Computed values

Q: What does HSE06, on the structure from r2SCAN+U give for MnTiGeO5 (Pnma)?
A: The clamped-ion dielectric permittivity ε(∞) is 3.83.

Q: What does HSEsol give for the barium yttrium manganese hydride BaYMnH6 (F-43m)?
A: The clamped-ion dielectric permittivity ε(∞) is 5.78, the lowest Γ-point optical vibrational wavenumber is 74 1/cm and the highest phonon frequency at Γ with the non-analytical term correction is 1514 1/cm.

Task: estimate the r2SCANh result for the zinc hafnium titanium nitride Zn3HfTi2N6 (P31m).
Answer: clamped-ion dielectric permittivity ε(∞) 8.53, lowest Γ-point optical vibrational wavenumber 79 1/cm and highest phonon frequency at Γ with the non-analytical term correction 755 1/cm

Task: estimate the DFT-r2SCAN result for the lanthanum yttrium gallium oxide La5Y2Ga7O21 (R3).
Answer: clamped-ion dielectric permittivity ε(∞) 4.52, lowest Γ-point optical vibrational wavenumber 57 1/cm, highest phonon frequency at Γ with the non-analytical term correction 719 1/cm and average frequency of the IR-active modes 128 1/cm

Q: What does r2SCANh give for Na3Ag2AuS3 (Cmcm)?
A: The clamped-ion dielectric permittivity ε(∞) is 3.83, the lowest Γ-point optical vibrational wavenumber is 25 1/cm and the highest phonon frequency at Γ with the non-analytical term correction is 358 1/cm.

Task: estimate the DFT-r2SCAN result for the gallium vanadium oxide GaVO4 (P2/c).
Answer: clamped-ion dielectric permittivity ε(∞) 3.33, lowest Γ-point optical vibrational wavenumber 48 1/cm and highest phonon frequency at Γ with the non-analytical term correction 1014 1/cm

Task: estimate the DFT-r2SCAN result for the lithium titanium sulfide Li2TiS3 (P-1).
Answer: clamped-ion dielectric permittivity ε(∞) 8.94, lowest Γ-point optical vibrational wavenumber 52 1/cm, highest phonon frequency at Γ with the non-analytical term correction 417 1/cm, lowest IR-active phonon frequency 119 1/cm and static birefringence Δn(0) 3.72

Q: What does DFT-r2SCAN give for Cs2AuPO4 (C2/m)?
A: The clamped-ion dielectric permittivity ε(∞) is 3.03, the lowest Γ-point optical vibrational wavenumber is 38 1/cm and the highest phonon frequency at Γ with the non-analytical term correction is 1139 1/cm.